r²SCAN+rVV10 predicts that ScAlTe3 (Ama2, no. 40) has an energy of formation of -0.97 eV/atom.

HSE06+D3 gives Zn5Se4S (R3m, no. 160) an energy of formation of -0.85 eV/atom.